Compound  Space group  System  Method  Remark  Result
NZr  P6$_3$/mmc  -  DFT-PBE  -  mean density of states in a window of roughly ±0.4 eV centred on E$_F$ 0.371 states/eV per atom
AlGa$_5$N$_5$P  Cm  -  DFT-PBE  doubtful  mean density of states in a window of roughly ±0.4 eV centred on E$_F$ 0.019 states/eV per atom
MoNbS$_2$Se$_2$  P-6m2  neutral Nb monovacancy, 24-atom supercell  optB88-vdW  -  mean density of states in a window of roughly ±0.4 eV centred on E$_F$ 0.386 states/eV per atom
InPt$_6$Sb  P4/mmm  -  DFT-PBE  -  mean density of states in a window of roughly ±0.4 eV centred on E$_F$ 0.436 states/eV per atom
Ga$_2$LiPd  Fm-3m  neutral Pd monovacancy, 32-atom supercell  DFT-PBE  -  mean density of states in a window of roughly ±0.4 eV centred on E$_F$ 0.267 states/eV per atom
GeSiSn  P-3m1  Si-site Ga, on 1 of 8 sublattice sites  DFT-r2SCAN  -  mean density of states in a window of roughly ±0.4 eV centred on E$_F$ 0.122 states/eV per atom
ZrTiN2  P4/mmm  -  r²SCAN+rVV10  -  mean density of states in a window of roughly ±0.4 eV centred on E$_F$ 0.418 states/eV per atom
GaZn$_5$  P-6m2  -  DFT (LDA)  -  mean density of states in a window of roughly ±0.4 eV centred on E$_F$ 0.270 states/eV per atom
TiTaC2  R-3m  Zr substituting for Ta, 1 in 8  DFT-PBE  -  mean density of states in a window of roughly ±0.4 eV centred on E$_F$ 0.273 states/eV per atom
Si3Ge2C  Pm  -  PW91  -  mean density of states in a window of roughly ±0.4 eV centred on E$_F$ 0.119 states/eV per atom
S$_2$Se$_2$SnZr  -  sheet  vdW-DF-C09  -  mean density of states in a window of roughly ±0.4 eV centred on E$_F$ 0.159 states/eV per atom
Bi$_2$LaLuPt$_2$  R3m  neutral La antisite on the Pt site (next to 4 Bi, 1 La and 3 Lu), 24-atom supercell  DFT-PBE  -  mean density of states in a window of roughly ±0.4 eV centred on E$_F$ 0.354 states/eV per atom
MoSiC2  R3m  N substituting for C (3-fold site), 1 in 14  DFT-PBE  doubtful: the average over energy may be far from the value at the Fermi level itself, and can even change the other way  mean density of states in a window of roughly ±0.4 eV centred on E$_F$ 0.521 states/eV per atom
ReWS3Te  P21/m, #11  -  r²SCAN+rVV10  -  mean density of states in a window of roughly ±0.4 eV centred on E$_F$ 0.358 states/eV per atom
Li$_2$O$_6$OsPt  R-3  neutral Pt monovacancy, 40-atom supercell  DFT-PBE  -  mean density of states in a window of roughly ±0.4 eV centred on E$_F$ 0.330 states/eV per atom
costibite CoSSb  Pmn2$_1$  Co-site Mn, on 1 of 8 sublattice sites  revPBE  -  mean density of states in a window of roughly ±0.4 eV centred on E$_F$ 0.308 states/eV per atom; degree of spin polarisation around E$_F$ -20.51 %; total magnetic moment per cell 1.35 μB; largest single-site spin moment (m$_{max}$) 1.544 μB
C$_3$Nb$_2$Zr  P-3m1  -  WC  -  mean density of states in a window of roughly ±0.4 eV centred on E$_F$ 0.317 states/eV per atom
bcc Fe  Im-3m  neutral H interstitial, 32-atom cell  r²SCAN+rVV10  -  mean density of states in a window of roughly ±0.4 eV centred on E$_F$ 0.660 states/eV per atom; degree of spin polarisation around E$_F$ -36.38 %; total magnetic moment per cell 80.91 μB; largest single-site spin moment (m$_{max}$) 2.608 μB
BaLi$_4$NaSi$_2$  Pmm2  Li-site Ga (site 2 of 2), Ga doping level: 25%  PW91  -  mean density of states in a window of roughly ±0.4 eV centred on E$_F$ 0.279 states/eV per atom
Al$_5$IrRh$_4$  P4/m  neutral Ir antisite on the Rh site, 30-atom supercell  r²SCAN+rVV10  doubtful  mean density of states in a window of roughly ±0.4 eV centred on E$_F$ 0.254 states/eV per atom
IrO$_4$Ru  P-42$_1$m  -  TPSS  -  mean density of states in a window of roughly ±0.4 eV centred on E$_F$ 0.473 states/eV per atom
CHfNTa  R3m  neutral N monovacancy, 28-atom supercell  rSCAN  -  mean density of states in a window of roughly ±0.4 eV centred on E$_F$ 0.312 states/eV per atom
NbO$_4$V  P2$_1$/c  neutral O monovacancy (next to 2 Nb and 1 V), 36-atom supercell  DFT-r2SCAN  -  mean density of states in a window of roughly ±0.4 eV centred on E$_F$ 0.279 states/eV per atom; degree of spin polarisation around E$_F$ 69.27 %; total magnetic moment per cell 12.61 μB; largest single-site spin moment (m$_{max}$) 1.447 μB
Pd5Al3  Pbam  neutral Al-on-Pd antisite (next to 6 Al and 7 Pd), 32-atom cell  DFT-PBEsol  -  mean density of states in a window of roughly ±0.4 eV centred on E$_F$ 0.341 states/eV per atom
hexagonal B$_2$Re  -  Re-site Mo, Mo doping level: 25%  DFT-r2SCAN  -  mean density of states in a window of roughly ±0.4 eV centred on E$_F$ 0.257 states/eV per atom
Al$_2$BInSb$_4$  R3m  B-site Si, on 1 of 4 sublattice sites  DFT (LDA)  -  mean density of states in a window of roughly ±0.4 eV centred on E$_F$ 0.116 states/eV per atom
HfO$_4$W  P-1  W-site Nb, Nb doping level: 16.7%  DFT-PBEsol  -  mean density of states in a window of roughly ±0.4 eV centred on E$_F$ 0.465 states/eV per atom
BPd$_3$  Pnma  -  DFT (LDA)  -  mean density of states in a window of roughly ±0.4 eV centred on E$_F$ 0.398 states/eV per atom
CN$_3$Ti$_4$  Cmmm  neutral Ti monovacancy (next to 2 C and 4 N), 32-atom supercell  optB86b-vdW  -  mean density of states in a window of roughly ±0.4 eV centred on E$_F$ 0.313 states/eV per atom
Ge$_7$Hf$_6$Ni$_{16}$  Fm-3m  Ge-site Sn (site 2 of 2), on 1 of 7 sublattice sites  DFT-PBE  -  mean density of states in a window of roughly ±0.4 eV centred on E$_F$ 0.601 states/eV per atom
MoS$_4$Ti  P-6m2  neutral S monovacancy (next to 3 Ti), 24-atom supercell  r²SCAN+D3(BJ)  doubtful  mean density of states in a window of roughly ±0.4 eV centred on E$_F$ 0.198 states/eV per atom
MoReS2Te2  Imm2  P substituting for S (next to 1 Mo and 2 Re), 12.5% P  DFT-r2SCAN  -  mean density of states in a window of roughly ±0.4 eV centred on E$_F$ 0.451 states/eV per atom